Task: estimate the MS-B86bl result for C substituting for N (5-fold site) in Nb4N5 (I4/m) (1 in 20).
Answer: density of states N(E) averaged over approximately EF ± 0.4 eV 0.224 states/eV per atom

Q: What does GGA-PBEsol give for Ru7Co (P-6m2)?
A: The bulk modulus is 328 GPa.

Task: estimate the r²SCAN result for a freestanding sheet of GeSbTe3.
Answer: density of states N(E) averaged over approximately EF ± 0.4 eV 0.508 states/eV per atom

Q: What does r²SCAN give for Ga2Al3O8 (C2/m)?
A: The atomic volume is 10 Å³ per atom.

Q: What does r²SCAN give for CaLaS2 (P4/mmm)?
A: The lattice parameter along the a axis is 4.102 Å, the c lattice constant is 5.822 Å, the crystal density is 4.120 g/cc, the mean nearest-neighbor separation is 2.901 Å and the smallest interatomic separation is 2.901 Å.

Task: estimate the LDA result for a Zn dopant on a Ni site (Zn_Ni) (next to 8 Ni and 4 V) in V4Ni5 (I4/mmm) (1 in every 15 substituted).
Answer: density of states N(E) averaged over approximately EF ± 0.4 eV 1.143 states/eV per atom

Q: What does HSE give for a neutral Ge-on-Ti antisite in Hf3Ti3Ge2Si (P31m) (27-atom cell)?
A: The density of states N(E) averaged over approximately EF ± 0.4 eV is 0.400 states/eV per atom.

Task: estimate the LDA result for Pb4SnSTe4 (Cm) (remark: doubtful: it includes the strain energy of another functional's geometry).
Answer: formation enthalpy -0.4 eV atom⁻¹

Task: estimate the HSE result for a freestanding sheet of ordered Hf0.75Zr0.25S2.
Answer: calculated largest gap near EF 2.070 eV and calculated E_LUMO − E_HOMO 2.070 eV

Task: estimate the r²SCAN result for In4Bi (C2/m).
Answer: formation enthalpy 0.0 eV atom⁻¹

Task: estimate the HSE result for Pu2Rh2In (P4/mbm).
Answer: density of states N(E) averaged over approximately EF ± 0.2 eV 0.362 states/eV per atom, spin polarisation of the electronic states near the Fermi level -2.56 % and largest local spin magnetic moment μ_spin 4.679 μB

Q: What does HSE give for MgAg2SnTe4 (I-4)?
A: The calculated largest gap near EF is 1.130 eV and the calculated E_LUMO − E_HOMO is 1.130 eV.

Task: estimate the SOGGA result for the neutral Li vacancy (V_Li) (site 1 of 2) in Li2TlAlSe4 (I-4) (supercell of 32 atoms).
Answer: calculated largest gap near EF 1.337 eV and calculated E_LUMO − E_HOMO 0.000 eV

Task: estimate the GGA-PBEsol result for Ir4Zn5 (110) (I4/mmm) (5.6 Å thin film).
Answer: work function 5.3 eV

Q: What does GGA-PBEsol give for the (10-10) surface of Au5Cu (P-62m) (8.5 Å film)?
A: The work function is 5.1 eV.

Task: estimate the GGA-PBEsol result for ordered Sn1.5Si1.5N4 (P-6).
Answer: calculated largest gap near EF 1.410 eV and calculated E_LUMO − E_HOMO 1.410 eV

Task: estimate the GGA-PBEsol result for TlCoBiCl6 (11-20) (P312) (10.0 Å thin film).
Answer: largest local spin magnetic moment μ_spin 2.450 μB

Q: What does HSE give for neutral antisite Sn on the Pd sublattice (Sn_Pd) (site 2 of 3) in Ca2Pd4Ga3Sn (P-4m2) (supercell of 30 atoms)?
A: The density of states N(E) averaged over approximately EF ± 0.4 eV is 0.363 states/eV per atom.

Task: estimate the GGA-PBEsol result for Rb2Pt3S4 (110) (Fmmm) (5.5 Å thin film).
Answer: surface energy per unit area 0.8 J/m²

Q: What does GGA-PBEsol give for FeCo3 (P-3m1)?
A: The bulk modulus is 252 GPa.

Task: estimate the r²SCAN result for the (101) surface of ZrTi4 (I4/m) (10.5 Å film).
Answer: density of states N(E) averaged over approximately EF ± 0.2 eV 1.412 states/eV per atom

Q: What does r²SCAN give for neutral antisite In on the Ti sublattice (In_Ti) in CuTi4InSe8 (I-4m2) (supercell of 28 atoms)?
A: The density of states N(E) averaged over approximately EF ± 0.4 eV is 0.293 states/eV per atom, the spin polarisation of the electronic states near the Fermi level is 82.19 %, the net spin magnetic moment per cell is 6.845 μB and the largest local spin magnetic moment μ_spin is 0.859 μB.

Q: What does PET-OMat-S (machine-learned potential) give for Mn4Al3 (I4/mmm)?
A: The bulk modulus is 157 GPa.

Task: estimate the GGA-PBEsol result for an As dopant on a Sn site (As_Sn) in Cu2ZnSnS4 (I-42m) (1 in every 4 substituted).
Answer: substitution energy 1.4 eV